Al3Hf (I4/mmm, #139), freestanding 1.17-nm-thick (112)-oriented thin film, D0_22 structure, 5 atomic layers thick | RPBE on rescaled r2SCAN geometries | g(E_F), electronic density of states per atom at the Fermi level 0.423 states/(eV atom)
InSb (F-43m) with Cd on 6.25% of the In sites (9.0×10²⁰ cm⁻³), periodic array of neutral dopants, at the undoped r2SCAN+rVV10 lattice, no spin-orbit coupling | HSE06 on r2SCAN geometries (remark: not checked against measurements) | hole–dopant scattering potential (rms matrix element × cell volume) for states 0.68 Å⁻¹ apart and 0.27 eV from the band edge 72 eV Å³
cubic SrTiO3 (Pm-3m), Mo on Sr's site | DD-RSH-CAM | nearest-neighbour Mo–O distance, charge state 0 1.98 Å | Mo displacement from the ideal lattice site, charge state 0 1.00 Å
zircon-type hafnium orthosilicate, P_Si-La_Hf, charge -2, atom: O with 1 P at 1.57 Å, 1 Hf at 2.22 Å and 1 La at 2.34 Å, 1.5 Å from the defect | HSE06 ΔSCF on r2SCAN geometries (remark: such values missed their lab check) | change in oxygen 1s binding energy from its perfect-crystal value -0.57 eV
initially bare W(110), then modified (added H: 21.2 per nm²), recoil ejection of WH from the surface, kick along the outward normal to the group WH as a whole with ligands that it shared with its neighbours, which has 10 W-W, 3 W-H and 1 H-W bonds to the surface and whose W lies 1.21 Å below the highest atom, 0.85 nm² cell at 0 K, one trajectory after a recoil of 10.95 eV | r2SCAN molecular dynamics | polar emission angle of WH4 on clearing the surface 13 degrees | parallel kinetic energy E_∥ of WH4 on clearing the surface 0.01 eV | rovibrational kinetic energy of WH4 as it clears the surface 0.39 eV | instantaneous kinetic energy of the substrate atoms as the WH4 breaks clear 1.79 eV | max atomic displacement (slab atoms, at the time of WH4 escape) 1.68 Å
gaseous NFCl2, name: dichlorofluoroamine | G0W0@ωB97X-D3(BJ)//ωB97X-D3(BJ) (remark: not checked against measurements) | BE of occupied level 10 (levels counted from the highest, degeneracies grouped) 23.4 eV | BE of occupied level 11 (levels counted from the highest, degeneracies grouped) 26.9 eV | BE of occupied level 12 (levels counted from the highest, degeneracies grouped) 30.2 eV | BE of occupied level 13 (levels counted from the highest, degeneracies grouped) 39.2 eV
GeH2(SiH3)-H cluster modelling SiGe, with its Ge-H bond oxidized by H2O2 + NH3 in aqueous solution, extra explicit H2O: 3, etchant: 1 M and preassociated, oxidation: single-step | B3LYP-D4/C-PCM (remark: this method missed its lab check; B3LYP-D4 and ωB97M-V disagree, so the saddle may be misplaced; ωB97M-V's barriers for Ge and SiGe are far above those from measured etch rates) | Gibbs free energy increase at 25 °C between the two points that define the ωB97M-V barrier 124.2 kJ/mol
an O vacancy near the interface of orthorhombic HfO2(100) on amorphous Al2O3, 5.8 Å into the orthorhombic HfO2 from interface 2, at a site bonded to 3 Hf | HSE06 (remark: one site in one model) | integrated spin density in charge state -2 0.00 Bohr magnetons | R_min(Hf-Hf) across the vacancy (charge -2) 3.08 Å
TaN (tantalum mononitride) (P-62m, #189), He bound to the N vacancy | r2SCAN (remark: not checked against measurements) | log₁₀(N_vac/N_host) for a trapped He fraction of 0.5 at T = 100 °C -15.1 | log₁₀(N_vac/N_host) for a trapped He fraction of 0.5 at T = 400 °C -8.5 | log₁₀(N_vac/N_host) for a trapped He fraction of 0.5 at T = 800 °C -5.4
reaction in which OH⁻, accompanied by N(CH3)4⁺, splits the Si–N bond of the silicon nitride model fragment Si(NH2)F2-N(SiH3)2 in an aqueous medium, 3 additional explicit water molecules, 1 M preassociated etchant, associative pathway | ωB97M-V/SMD//B3LYP-D4 (remark: this method missed its lab check; ωB97M-V's Si-N barriers are far below those from measured etch rates) | gas-phase electronic energy term in the Gibbs free energy barrier ΔG‡ at 25 °C 127.6 kJ/mol | continuum solvation term of the activation Gibbs energy ΔG‡ at 25 °C -59.4 kJ/mol | zero-point energy contribution to the Gibbs free energy of activation at 25 °C -3.6 kJ/mol | thermal contribution to the activation enthalpy (excluding zero-point energy) at 25 °C -1.2 kJ/mol | ΔG‡ − ΔH‡ at 25 °C (entropic term, −TΔS‡) 1.7 kJ/mol
MoO2(C5H7O2)2 on the Mo(321) surface precovered with 5.4 Al per nm², 1.67 nm² cell, acac: acetylacetonate | RPBE//rev-vdW-DF2 (remark: the same calculation in rev-vdW-DF2 missed its lab check on clean surfaces) | energy of adsorption (negative = exothermic) -2.74 eV
Ca_i in amorphous Ga2O3, total charge +2, E_F halfway between the band edges, sample mean over cells with the metal at each cell's lowest-energy site | DD-PBE0 on r2SCAN geometries (remark: not checked against measurements; a learned potential made the glass) | solution energy (atomic Ca reference) -7.98 eV
ZrN (zirconium mononitride) (Fm-3m, #225), He diffusing interstitially, p(He) = 1 bar, dilute-solution approximation, compound formation neglected | RPBE + harmonic transition-state theory on rescaled r2SCAN geometries and vibrations (remark: not checked against measurements) | log₁₀ of the permeability Φ (atoms m⁻¹ s⁻¹) at 100 °C -53.8 | log₁₀ of the permeability Φ (atoms m⁻¹ s⁻¹) at 400 °C -22.6 | log₁₀ of the permeability Φ (atoms m⁻¹ s⁻¹) at 800 °C -8.2
InGaZnO4 (indium gallium zinc oxide) (P2/m, #10), N_O-N_O, Ga and Zn ordered in rows, charge -1, spin 1/2, on the O site with 2 Ga and 2 Zn at a mean 2.03 Å and the O site with 2 Ga and 2 Zn at a mean 2.03 Å, about C1 symmetry, nucleus: O with 2 Ga at 1.87 to 2.19 Å and 2 Zn at 1.97 Å, 2.77 Å from the atom with the most spin | HSE06 | a_iso(¹⁷O) -13.7 MHz | anisotropic ¹⁷O hyperfine coupling constant b (A∥ = a + 2b) -5.60 MHz | Voronoi spin population of the atom 0.030 electrons | s-orbital spin population in the atom's PAW sphere 0.002 electrons | p-orbital spin population in the atom's PAW sphere 0.026 electrons
elementary step SiH3OC(CH3)(CHC(CH3)(O))* → SiH3* + acac* on Ni/Si-terminated NiSi(010), axis setting b < a < c, acac: acetylacetonate | RPBE//rev-vdW-DF2 (remark: a lower, chelated state may have been missed) | activation energy (E_a) relative to the adsorbed reactant state 0.47 eV
a single Cr adatom on monolayer 1T-ZrS2 | HSE06+D3(BJ)//r2SCAN+rVV10 (remark: the same calculation in r2SCAN+rVV10 missed its lab check on metal adatoms; the program warned about an electronic state; may depend on the cell and k-mesh) | atomic adsorption energy with respect to the isolated atom (negative means binding) -2.648 eV
amorphous Ga-Zn mixed oxide with a molar Ga-to-Zn ratio of 2:1, Ga atom (bonded to 4 O at 1.84 to 1.89 Å), melt-quench model no. 6, without defects | r2SCAN (remark: such values missed their lab check; a learned potential made the glass) | gallium-71 quadrupolar coupling C_Q -14.8 MHz | EFG asymmetry parameter η 0.68
hexagonal germanium oxide, Y_Ge-Si_Ge, charge 0, spin 1/2, about C1 symmetry, nucleus: Si with 4 O at 1.58 to 1.64 Å, part of the defect, 3.66 Å from the atom with the most spin | HSE06 (remark: a lower, rearranged state exists) | Voronoi spin population of the atom 0.000 electrons
reaction MoH2Cp2* → MoHCp2* + H* on Mo/Si-terminated tetragonal MoSi2(110) | harmonic transition-state theory on r2SCAN+rVV10//rev-vdW-DF2 (remark: the same calculation in rev-vdW-DF2 missed its lab check on barriers) | log10 k_fwd (s⁻¹) at 200 °C 9.3 | log10 k_fwd (s⁻¹) at 300 °C 10.0 | log10 k_fwd (s⁻¹) at 400 °C 10.5 | lg(k_rev/s⁻¹) at 300 °C, site-normalised, unit coverages 12.5 | log10 of the reactive sticking probability at 300 °C 0.0
added helium atom in amorphous Ru50Ta50, one cell, deepest site, nearby atoms: Ta 1.89 Å, Ta 2.22 Å, Ru 2.37 Å, ZPE omitted | PBEsol on rescaled r2SCAN geometries (remark: not checked against measurements; a learned potential made the glass) | E_sol at the most favorable site per atom, from gaseous He 2.77 eV
amorphous In-Ga-Zn oxide (In:Ga:Zn = 1:4:1), O atom (bonded to 3 Ga; 2.47 Å from the defect) at interstitial H (charge -1; as H on metal; nearest metals Ga at 1.6 Å, Zn at 1.8 Å, Ga at 2.8 Å, Ga at 2.9 Å and Ga at 3.0 Å) | r2SCAN (remark: such values missed their lab check; a learned potential made the glass; usually not the lowest form at this charge) | ¹⁷O quadrupole coupling C_Q (eQV_zz/h) 6.91 MHz | EFG asymmetry parameter η 0.29
[Ir(C2H3N3)(H2O)5]3+ in water, octahedral, singlet, ligand bound by 1 ring N, protonated at ring N; ligand, in any protonation state: 1,2,4-triazole | ωB97M-V/SMD//B3LYP-D4 with no outer waters | q_IAO(Ir) 1.36 e | intrinsic atomic orbital charge on the 1,2,4-triazole ligand 0.40 e | IAO group charge averaged over the water ligands 0.25 e | net atomic charge of the most positive H from IAO population analysis 0.457 e
an O vacancy holding one H in amorphous In-Y oxide (In:Y = 5:1), mean over sites | DD-PBE0 (remark: a learned potential made the glass; not checked against measurements; leaves out levels buried in the valence band, so may be too shallow; some of its traps are shallow in r2SCAN, and may ionise in a larger cell) | filled Kohn-Sham defect level relative to the conduction band minimum, charge -1 -1.24 eV
amorphous HfO2 on an amorphous In3GaZn2O8 substrate, added O atom (bonded to 1 O at 1.47 Å, 2 Zn at 2.06 to 2.13 Å and 1 Hf at 2.17 Å; 0.4 Å into the amorphous In3GaZn2O8 from the interface) at interstitial O (charge 0; 0.4 Å into the amorphous In3GaZn2O8 from the interface) in a stack | r2SCAN ΔSCF on HSE06 geometries (remark: atoms' shifts narrowly missed their lab check; one small model of the interface) | O 1s CLS vs. mean BE inside defect-free a-In3GaZn2O8 1.83 eV
monoclinic HfO2 (P21/c), Lu on Hf's site next to Ta on Hf's site, charge -1, spin 1/2, about C1 symmetry, nucleus: O with 1 Hf at 2.00 Å, 1 Ta at 2.02 Å and 1 Lu at 2.25 Å, 2.02 Å from the atom with the most spin | DD-PBE0 on HSE06 geometries | a_iso(¹⁷O) 4.53 MHz | anisotropic ¹⁷O hyperfine coupling constant b (A∥ = a + 2b) -3.72 MHz | ¹⁷O C_Q -1.83 MHz | Voronoi spin population of the atom 0.039 electrons
fourth intermediate in the aqueous cleavage of the Si-N bond of Si(NH2)F2-NHSiH3 (a cluster model of silicon nitride) by H2PO4⁻, 3 further explicit waters, etchant at 1 mol/L, associative path; at this point: adduct | ωB97M-V/SMD//B3LYP-D4 | Si(central)–N(leaving) Wiberg index 0.45 | central Si atomic charge (IAO) 1.87 e | IAO atomic charge on the departing N atom -0.92 e
ML MoS2, one impact of a neutral 50 eV Ar atom, θ_i = 75° from the normal, impact parameters b_1 = 1.18 Å and b_2 = 0.63 Å (both top-layer S), T_s = 0 K, depth = 0 at the topmost host atom, negative above | r2SCAN molecular dynamics (remark: one trajectory, not a mean) | nearest-neighbor distance of the projectile at t = 122 fs 3.97 Å
gas-phase formation of B(CH3)2(OCH2CH3) and CH4 from B(CH3)3 and CH3CH2OH by protonolysis | PW6B95-D3(BJ)//ωB97X-D3(BJ) (remark: the same calculation in ωB97M-V missed its lab check on activation energies) | activation enthalpy ΔH‡ at 298 K for the singlet pathway from isolated reactants 77.4 kJ/mol
α-cristobalite SiO2(101) with 4.9 single silanols per nm², band of the symmetric N-C stretch of CH3 bonded to N (3 modes per cell) at the reacting site after the step Ge-O-H* + Hf(NMe2)4 → Ge-O-Hf(NMe2)3* + HNMe2 (earlier: GeCl4 binds at O-H and loses Cl as HCl, then H2O replaces the grafted group's Cl with OH, releasing HCl (three times)), 1.6 nm² cell | r2SCAN+rVV10 (remark: such values missed their lab check in r2SCAN+rVV10; the product may have lower forms) | mean harmonic wavenumber weighted by IR intensity 962 1/cm | harmonic wavenumber ν̃ of the deuterated analogue (D instead of H) 832 1/cm
bare (0001) β-Si3N4, O atom (bonded to N, and to Si of the surface) of intact adsorbed N2O, coverage 0.67 × 10¹⁴ cm⁻² | r2SCAN ΔSCF on r2SCAN+rVV10 geometries (remark: not checked against measurements; the surface is metastable, as it has a lower form) | initial-state component of the O 1s binding energy shift with respect to O bound to N in gaseous N2O -0.29 eV
surface reaction HCOOH(ad) → HCOO(ad) + H(ad) on ethylbenzene-modified Ru(10-15) (1.8 molecules nm⁻²), 1.69 nm² cell, PhEt: ethylbenzene | harmonic transition-state theory on RPBE//rev-vdW-DF2 (remark: any barrier to entering the layer is left out) | base-10 logarithm of the reaction probability per incident gas molecule at 300 °C, if not blocked by the layer -4.5
F diffusion in bulk Cu | RPBE (remark: the same calculation in r2SCAN missed its lab check) | energy penalty for substitutional occupancy by F relative to its most stable state there 0.00 eV | energy of the F–vacancy pair on the Cu lattice sites above the F ground-state configuration there 0.40 eV | interstitial fluorine energy relative to the most stable fluorine state there 0.87 eV